DFT results

[DD-PBE0 on HSE06 geometries] rutile TiO2 [P42/mnm, No. 136], Cu_Ti, charge +2, spin 5/2, about C1 symmetry, nucleus: Ti with 6 O at 1.82 to 2.13 Å, 3.19 Å from the atom with the most spin (remark: hardly checked against measurements for such a metal; a lower, rearranged state exists): isotropic ⁴⁷Ti hyperfine coupling a = 1.38 MHz, axial ⁴⁷Ti hyperfine coupling b (A∥ = a + 2b) = -0.05 MHz